{"formula": "reaction Ti(NH3)CpCl2* → TiCpCl2* + NH3* on N/Ti-terminated TiN(100)", "xc": "harmonic transition-state theory on optB88-vdW//rev-vdW-DF2", "remark": "the same calculation in rev-vdW-DF2 missed its lab check on barriers", "log10(k1/s⁻¹), forward step, T = 200 °C": 12.5, "log10(k1/s⁻¹), forward step, T = 300 °C": 12.6, "log10(k1/s⁻¹), forward step, T = 400 °C": 12.6, "log10 of the reverse rate constant in s⁻¹ at 300 °C, per site at unit coverages": 4.3}
{"formula": "S⁺ elimination from WSF₃⁺ in vacuum to yield WF₃", "xc": "ωB97M-V//ωB97X-D3(BJ)", "remark": "not checked against measurements; a ground state's spin is unsure", "E_diss at 0 K [eV]": 7.11}
{"formula": "self-trapped holes (a peroxide at charge +2) in amorphous InGaZnO4 (cooled at 3 K/ps)", "case": "on atoms within a few Å of an O site at the top of the valence band, originally bonded to Zn at 1.86 Å, In at 2.03 Å, In at 2.10 Å", "xc": "HSE06", "remark": "a learned potential made the glass; not checked against measurements, and a related check on crystals missed; a single hole may be bound too weakly; one site in one model", "(+2/+1) thermodynamic transition level below the conduction band edge [eV]": 0.76, "donor ionization energy (+1/0) [eV]": 2.04, "(+2/+1) thermodynamic transition level above the valence band edge [eV]": 1.79, "(+1/0) thermodynamic transition level above the valence band edge [eV]": 0.51}
{"formula": "clean Si0.75Ge0.25(001)-2×1", "case": "band of the scissor of SiH2 bonded to Si (mixed with the scissor of SiH2 bonded to two Si; one mode per cell) at the reacting site after the step Si2H6(g) → Si2H5* + H* (at the two atoms of one dimer (bare Si and bare Si)), 2.4 nm² cell", "xc": "rev-vdW-DF2", "remark": "not checked against measurements; the product may have lower forms", "surface-normal component of the infrared intensity per cell [km/mol]": 1.9}
{"formula": "tetragonal ZrCuSiAs", "sg": "P4/nmm", "case": "r2SCAN structure", "xc": "LAK + Boltzmann transport with a constant mean free path", "remark": "the same calculation in r2SCAN missed its lab check; so anisotropic that a polycrystal's value can lie far from the mean", "apparent Hall density at T = 295 K based on the magnitude of the average RH [×10²² cm⁻³]": 0.944, "Hall mobility at 295 K normalized to a 1 nm mean free path [cm²/(V s)]": 2.10}
{"formula": "H-loss channel forming CFClI⁻ in DEA to gaseous CHFClI", "xc": "r2SCAN-D4//ωB97X-D3(BJ)", "remark": "not checked against measurements", "0 K thermochemical threshold energy [eV]": 1.55}
{"formula": "bare W(110)", "case": "bis(ethylbenzene)molybdenum adsorbed on a full inhibitor layer of bis(dimethylamino)dimethylsilane (bound by SiMe2(NMe2)2 → SiC4H12N* + C2H6N*; 1.3 per nm²), 1.48 nm² cell, gas at 10 Pa", "xc": "transition-state theory on rev-vdW-DF2//r2SCAN+rVV10", "remark": "not checked against measurements; a structure isn't fully relaxed; with estimated vibrations", "lg θeq for molecular adsorption at 250 °C, with no reactions considered": -8.8}
{"formula": "EtCpH adsorbed on Co/Si-terminated CoSi2(110)", "case": "EtCpH: 1-ethylcyclopentadiene", "xc": "detailed balance with unit sticking on r2SCAN+rVV10//rev-vdW-DF2", "remark": "the same calculation in rev-vdW-DF2 missed its lab check on binding energies", "log10(k_des/s⁻¹) at 200 °C": -0.2, "log10(k_des/s⁻¹) at 300 °C": 3.3, "log10(k_des/s⁻¹) at 400 °C": 5.8}
{"formula": "GaMe3 adsorbed on amorphous HfO2 with 6.7 OH per nm²", "case": "coverage 0.84 per nm², intact", "xc": "rev-vdW-DF2//r2SCAN+rVV10", "remark": "not checked against measurements; one small patch, and a learned potential made the glass", "binding energy to the surface (negative if bound) [eV]": -0.88}
{"formula": "CH₃C(C)O adsorbate on Ru(0001)", "xc": "r2SCAN+rVV10//rev-vdW-DF2", "remark": "the same calculation in rev-vdW-DF2 missed its lab check", "ΔE_form with CH₄, H₂O and H₂ gases as the energy reference [eV]": 2.86}
{"formula": "bare Mo(110)", "case": "reaction MoCl5 → MoCl4* + Cl* at a full inhibitor layer of benzenethiol (bound by PhSH → C6H5* + S* + ½ H2; 2.0 per nm²), 1.54 nm² cell, gas at 10 Pa", "xc": "transition-state theory on r2SCAN+rVV10", "remark": "not checked against measurements; an upper limit; the inhibitors move aside, over an unknown barrier; with estimated vibrations", "log10 of the fraction of impinging molecules that react at 400 °C": 0.0}
{"formula": "an O vacancy with added H near the interface of amorphous SiO2 on amorphous InGaZnO4", "case": "0.3 Å into the amorphous SiO2 from interface 1", "xc": "r2SCAN", "remark": "one site in one model; not checked against measurements", "binding energy of H relative to a free H atom (positive if bound), charge state +1 before and after binding [eV]": 3.86}
{"formula": "gaseous tantalum pentabromide (TaBr5)", "case": "Br atom (bonded to Ta; Br-Ta 2.48 Å; one of 2 alike), isolated molecule", "xc": "r2SCAN ΔSCF on r2SCAN+rVV10 geometries", "remark": "its lab check passed, but lacked some of these elements", "Br 3d5/2 binding energy (referenced to the vacuum level, calibrated to one measured line) [eV]": 75.55, "Br 3d5/2 core-level shift with respect to H-bound Br in gaseous HBr [eV]": -1.81, "initial-state contribution to the Br 3d5/2 core-level shift relative to Br bonded to H in gas-phase HBr [eV]": -0.13, "final-state component ΔE_final of the Br 3d5/2 shift from Br bonded to H in HBr gas [eV]": -1.68}
{"formula": "cubic Al", "sg": "Fm3̄m", "case": "free-standing (110) slab, 1.13 nm thick,, 8 atomic layers, 300 K, current along [1-10]", "xc": "r2SCAN", "remark": "not checked against measurements", "ballistic conductance per unit width for a Fermi level shift of -0.2 eV [G₀/nm]": 19.6, "ballistic conductance per unit width for a Fermi level shift of -0.1 eV [G₀/nm]": 19.4, "ballistic conductance per unit width for a Fermi level shift of +0.1 eV [G₀/nm]": 19.1, "ballistic conductance per unit width for a Fermi level shift of +0.2 eV [G₀/nm]": 18.6}
{"formula": "Ge-Si bond breaking by HF(aq) in SiGe modeled as a Ge(SiH₃)₂(OH)-SiH₃ cluster", "case": "3 further explicit waters, etchant at 1 mol/L, direct path with no adduct", "xc": "PBE0-D3(BJ)/SMD//B3LYP-D4", "remark": "this method missed its lab check; the change with temperature is unreliable; ωB97M-V's barriers for Ge and SiGe are far above those from measured etch rates", "log10(k_Eyring/s⁻¹) per bond at 80 °C with 1 mol/L etchant": -11.7}
{"formula": "gas-phase dissociation GaCl2(NMe2)⁺ → GaCl2 + NMe2⁺", "xc": "ωB97M-V//ωB97X-D3(BJ)", "remark": "not checked against measurements; a ground state's spin is unsure; the ion is taken intact, though it has a lower isomer", "E_diss at 0 K [eV]": 3.59}